Formula & Case & Theory & Remark & Result \\
\hline
otherwise H-covered Si0.25Ge0.75(001)-2×1 & reaction Cl* + H* → HCl(g) (recombinative desorption) at neighbouring atoms of two dimers in one row (Si-Cl and Si-H), 2.51 nm² cell & r²SCAN+rVV10 & one random arrangement of the alloy & TS distance between the Cl and H atoms that become bonded 1.35 Å; transition-state interatomic distance of the Si–H bond broken in the reaction 2.20 Å; transition-state interatomic distance of the Si–Cl bond broken in the reaction 3.45 Å; lower bound on the size of the imaginary frequency along the reaction coordinate at the TS 125 1/cm \\
OH-terminated SiO$_2$(101) (α-cristobalite, single silanols, 4.9 OH nm⁻²) & etch step (*O)3Si(CH3) + Cl(g) → (*O)3Si(CH2•) + HCl(g) (Cl• taking H), 1.63 nm² surface cell & r²SCAN+rVV10 & - & Cl-H distance at the transition state (a bond that the reaction forms) 1.45 Å; carbon–hydrogen separation in the transition state for the bond that breaks 1.45 Å; lower limit for the imaginary reaction-coordinate frequency of the activated complex 488 1/cm \\